DFT results

Task: estimate the optB88-vdW//rev-vdW-DF2 result for atomic Cl adsorbed on Al/Cu-terminated θ-CuAl2(101) (remark: the same calculation in rev-vdW-DF2 missed its lab check on binding energies).
Answer: Gibbs free energy change on adsorption (harmonic) at 200 °C and 10 Pa -2.84 eV, Gibbs free energy change on adsorption (harmonic) at 300 °C and 10 Pa -2.64 eV and Gibbs free energy change on adsorption (harmonic) at 400 °C and 10 Pa -2.44 eV

Q: What does r2SCAN meta-GGA give for nickel-site antimony in NiSi2 in Fm-3m?
A: The Bader charge on Sb is 0.01 e, the magnetic moment on the Sb atom is 0 μB, the Ω_rel is 28.8 Å^3 and the d_min(Sb-Si) is 2.63 Å.

Q: What does RPBE give for Al diffusion along the (11-23)[1-100] symmetric tilt grain boundary in hcp Ru (remark: the same calculation in r2SCAN missed its lab check)?
A: The activation enthalpy of diffusion in the [1-100] direction, including any defect formation enthalpy is 2.05 eV, the activation enthalpy of diffusion in the [11-2-2] direction, including any defect formation enthalpy is 2.58 eV, the change in diffusion activation energy from bulk to boundary (direction of lowest activation energy) is -2.38 eV and the Ea,gb(min) − Ea,bulk + ΔE_seg is -3.12 eV.

Q: What does r2SCAN meta-GGA give for HfSi2 in Cmcm (C49 structure, axes c < a < b, in tension along [100], other stresses relaxed) (remark: past the first instability in r2SCAN)?
A: The transverse strain along [010] at 12.5% tensile strain is -3.2 %, the transverse strain along [010] at 15% tensile strain is -3.8 %, the transverse strain along [010] at 17.5% tensile strain is -4.6 %, the transverse strain along [010] at 20% tensile strain is -5.6 %, the transverse strain along [010] at 22.5% tensile strain is -7.1 % and the transverse strain along [010] at 23.8% tensile strain is -8.1 %.

Task: estimate the HSE06 on r2SCAN geometries result for an O atom (bonded to 1 Ga and 3 Zn; 2.86 Å from the defect) at interstitial H (charge -1; as a hydroxyl; nearest metals Zn at 2.3 Å, Zn at 2.5 Å, Zn at 2.5 Å, Zn at 2.6 Å and Zn at 2.9 Å) in amorphous In-Ga-Zn oxide (In:Ga:Zn = 1:1:4) (remark: such values missed their lab check; a learned potential made the glass; metals trap two of the electrons, and in HSE06 such forms are almost never as stable as charge +1; includes a lasting rearrangement of the glass).
Answer: ¹⁷O quadrupolar coupling constant C_Q -2.96 MHz

Task: estimate the HSE06 hybrid DFT result for a phosphorus–phosphorus defect pair (P_Si–P_Si) in zircon (ZrSiO4) (charge +1, spin 1/2, about Cs symmetry, nucleus: Zr with 8 O at 2.18 to 2.37 Å, with the most spin) (remark: hardly checked against measurements for such a metal; this charge is never the stable one; much of the isotropic part may be the PAW potential's error; the isotropic part is numerically unsure by about 3 MHz; the orbital term is left out, and may be large; the isotropic part lacks core polarization).
Answer: smallest-magnitude principal value of the ⁹¹Zr hyperfine tensor 135 MHz, ⁹¹Zr principal hyperfine coupling constant of intermediate magnitude 135 MHz and ⁹¹Zr principal hyperfine coupling constant of largest magnitude 218 MHz

Task: estimate the RPBE//r2SCAN+rVV10 result for the reaction H* + H* → H2(g) (recombinative desorption) at two bonded surface atoms (Ga-H and Sb-H) on otherwise clean GaAs(110) (1.35 nm² cell) (remark: not checked against measurements).
Answer: reaction energy to the separated products -0.45 eV, ΔEr to the adsorbed product state, prior to desorption -0.37 eV and ΔE_des of the gaseous product -0.09 eV

Q: What does PBE0-D3(BJ)//ωB97X-D3(BJ) give for the reactant complex of the gas-phase ligand exchange Hf(CH3)3F + Al(CH3)3 → Hf(CH3)4 + Al(CH3)2F (singlet) (remark: not checked against measurements)?
A: The 298 K enthalpy referenced to the isolated reactants is -73.7 kJ mol⁻¹.

Task: estimate the HSE06 on r2SCAN geometries result for Ni on Ga's site at the Ga core of the 90° Shockley partial in GaP in F-43m (Burgers vector 1/6⟨112⟩, line along ⟨110⟩, glide plane (111), core structure: glide set, with the double-period reconstruction, one defect per 15.4 Å of line) (remark: the same calculation in r2SCAN missed its lab check in Si).
Answer: binding energy to the dislocation (positive = attractive) at a Fermi level 0.75 eV above the VBM 1.14 eV

Task: estimate the r2SCAN + T-matrix result for indium-site magnesium in ZnInGaO4 in R3m (ordered model, charge -1) (remark: not checked against measurements; the defect's scattering is probably a little low; a charged defect's resonance can depend on the cell's size; the real, disordered material conducts heat much less well).
Answer: lowest resonant phonon-scattering frequency, sharp or broad, from the scattering phase shifts 4.1 THz

Q: What does one-shot HSE06 on r2SCAN+rVV10 orbitals and geometries give for a Pca2_1 Hf0.5Zr0.5O2 (101) slab in vacuum (8 cation layers) (polar axis c, Hf and Zr in alternate planes, with 3 HF taken up on each face per 37 Å² cell) (remark: not checked against measurements; includes the effect of the field from its faces' net charge; it may have no barrier to the lower form; only metastable)?
A: The surface excess energy per unit area relative to the parent crystal and gaseous HF at 0 K, averaged over both sides is -0.656 J/m^2 and the energy above the monoclinic bulk (space group P21/c), with HF referenced to the free molecule at 0 K is -122.2 meV per cation.

Task: estimate the HSE06-D3(BJ)//r2SCAN+rVV10 result for the etch step (*N)2(*NH)Si(OH) + H2O(g) → (*N)(*NH)Si(OH)2 + *NH (H2O breaking the Si-N back bond (to *N), with a neighbouring group of the surface as the proton's relay) on a-Si3N4 surface at coverages of 4.3 nm⁻² for NH2 and 4.3 nm⁻² for NH (at the Si that starts bonded to O at 1.64, N at 1.71, N at 1.79 and N at 1.86 Å, whose 1.86 Å bond breaks, 1.16 nm² cell) (remark: not checked against measurements; its edge-sharing tetrahedra may be unusually reactive; one patch of a glass that a learned potential made; one site of one small amorphous model; the surface is metastable, as it has a lower form).
Answer: product energy minus the sum of the isolated reactant energies -1.85 eV

Q: What does r2SCAN molecular dynamics give for the recoil ejection of SiHO from the surface of 2×1-reconstructed Si0.5Ge0.5(100) with one H on each dimer atom, modified by adding O at 0.8 per nm² (kick along the outward normal to the group SiHO as a whole with ligands that it shared with its neighbours, which has 1 Si-Si, 1 Si-Ge and 1 O-Si bonds to the surface and whose Si lies 1.38 Å below the highest atom, 1.22 nm² cell at 0 K, one trajectory after a recoil of 10.59 eV)?
A: The upward displacement of the SiHO after 90.25 fs is 3.52 Å, the upward displacement of the SiHO after 112.59 fs is 4.02 Å and the upward displacement of the SiHO after 136.32 fs is 4.50 Å.

Q: What does PBEsol ΔSCF on r2SCAN+rVV10 geometries give for a surface Zr atom (bonded to 6 O, and to Br of the adsorbate; 1.3 Å below the adsorbate-free surface's top heavy atom; one of 3 alike) beside reacted SiBr4 (split into Br3Si (on O and Zr) and Br (on Zr)) on ZrO2(-111) (monoclinic, clean surface) (coverage 0.75 per nm²) (remark: its lab check passed, but had no case like this; other products may be lower; less sure for a transition metal in a compound)?
A: The Zr 3d5/2 core-level shift with respect to the substrate line is -0.05 eV.

Q: What does DFT (PBEsol) give for the band of the Si-H stretch of SiH bonded to three Si (2 modes per cell) beside the reacting site before the step Si2H6(g) → SiH3* + SiH3* (at two bonded surface atoms (bare Ge and bare Ge)) on otherwise H-terminated Si(110) (1.3 nm² cell)?
A: The intensity-weighted average harmonic wavenumber is 2078 1/cm.

Q: What does r2SCAN molecular dynamics give for the recoil ejection of GeCl from the surface of Cl-modified Ge(100) (3.1 Cl atoms/nm² added to the clean p(2×2) buckled-dimer surface) (kick along the outward normal to the group GeCl as a whole, which has 3 Ge-Ge bonds to the surface and whose Ge lies 2.03 Å below the highest atom, 1.28 nm² cell at 0 K, one trajectory after a recoil of 6.1 eV)?
A: The magnetic moment enclosed by the atom-centred spheres of the GeCl at a simulation time of 185.32 fs is 0.23 μB and the magnetic moment enclosed by the atom-centred spheres of the GeCl at a simulation time of 238.91 fs is 0.31 μB.